intermetallic HfFe<sub>6</sub>Ga<sub>6</sub> (Immm, #71) by DFT (r2SCAN) → energy above competing phases 89 meV/atom, cohesive energy 4.11 eV/atom, states at Fermi level 0.44 per eV per atom
chromium titanium oxide Cr<sub>2</sub>TiO<sub>6</sub> (P4<sub>2</sub>/mnm, #136) by DFT (r2SCAN) → energy above competing phases 51 meV/atom, states at Fermi level 0.27 per eV per atom
manganese iron titanium oxide Mn<sub>2</sub>Fe<sub>3</sub>Ti<sub>3</sub>O<sub>12</sub> (P1, #1) by r2SCAN+U → energy above competing phases 20 meV/atom
sodium silver iodide NaAgI<sub>2</sub> (P4/mmm, #123) by DFT (r2SCAN) → energy above competing phases 37 meV/atom
lithium iron oxide LiFeO<sub>2</sub> (Pnnm, #58) by r2SCAN+U → energy above competing phases 78 meV/atom
Mn2OF2 (Cc) by r2SCAN+U → energy above competing phases 46 meV/atom
sodium vanadium fluoride NaV<sub>2</sub>F<sub>6</sub> (C2/m, #12) by r2SCAN+rVV10 → energy above competing phases 17 meV/atom
NaBa<sub>2</sub>AsTe (P4/nmm, #129) by r2SCAN+rVV10 → energy above competing phases 58 meV/atom
lithium barium vanadium oxide LiBaVO<sub>4</sub> (Cc, #9) by r2SCAN+rVV10 → energy above competing phases 36 meV/atom
strontium manganese bismuth arsenide Sr<sub>2</sub>Mn<sub>2</sub>BiAs<sub>3</sub> (Imm2, #44) by r2SCAN+rVV10 → energy above competing phases 6 meV/atom
orthorhombic CsPbBr<sub>3</sub> by r2SCAN+rVV10 → energy above competing phases 34 meV/atom
hafnium rhenium platinum silicide Hf<sub>9</sub>Re<sub>3</sub>PtSi (P6<sub>3</sub>/mmc, #194) by DFT (r2SCAN) → energy above competing phases 44 meV/atom, states at Fermi level 0.38 per eV per atom
MnV3O5 (P-1) by r2SCAN+U → energy above competing phases 29 meV/atom
cadmium manganese iron sulfide Cd<sub>2</sub>Mn<sub>5</sub>Fe<sub>2</sub>S<sub>10</sub> (C2, #5) by r2SCAN+rVV10 → energy above competing phases 40 meV/atom
LiCaBi (P4/nmm) by r2SCAN+rVV10 → energy above competing phases 23 meV/atom
lithium cobalt nitride Li<sub>11</sub>Co<sub>2</sub>N<sub>7</sub> (P1, #1) by DFT (r2SCAN) → energy above competing phases 58 meV/atom
NaMoSi2O6 (C2/c) by DFT (r2SCAN) → energy above competing phases 16 meV/atom
strontium actinium oxide Sr<sub>2</sub>Ac<sub>6</sub>O<sub>11</sub> (R-3m, #166) by DFT (r2SCAN) → energy above competing phases 41 meV/atom
Pd<sub>2</sub>P<sub>2</sub>O<sub>7</sub> (C2/m, #12) by DFT (r2SCAN) → energy above competing phases 26 meV/atom
LiGeSbO<sub>4</sub> (P1, #1) by r2SCAN+U → energy above competing phases 30 meV/atom
FeScO<sub>2</sub>(OH)<sub>2</sub> (Cc, #9) by r2SCAN+U → energy above competing phases 26 meV/atom
intermetallic Ti<sub>7</sub>Rh (C2/m, #12) by DFT-PBE → energy above competing phases 20 meV/atom
KB<sub>3</sub>O<sub>5</sub> (P2<sub>1</sub>/c, #14) by r2SCAN+rVV10 → energy above competing phases 26 meV/atom
vacancy-ordered double perovskite Rb<sub>2</sub>ZrCl<sub>6</sub> (Fm-3m, #225) by DFT (r2SCAN) → energy above competing phases -124 meV/atom